Computed values

formula	space group	functional	remark	mixing energy relative to Ta4C5 and Nb4C5 in the I4/m structure [meV/atom]
monoclinic TaNb3C5	Cm	DFT-LDA	doubtful: it includes the strain energy of another functional's geometry	0.437
Ta2Nb2C5	Cm	LAK	doubtful: it includes the strain energy of another functional's geometry	0.915